Simulation summary

r²SCAN ΔSCF on r²SCAN+rVV10 geometries gives a surface Al atom (bonded to 3 O, and to N of the adsorbate; 0.4 Å above the adsorbate-free surface's top heavy atom) beside intact adsorbed SiMe3(NMe2) on bare α-Al₂O₃ (0001) substrate (areal coverage of 0.73 per square nanometer) (remark: its lab check passed, but had no case like this; its calibration, in a metal, may not carry over) an Al 2p3/2 core-electron binding energy (CEBE) from the adsorbate-free substrate's vacuum level on a scale anchored to one measured line of 78.14 eV.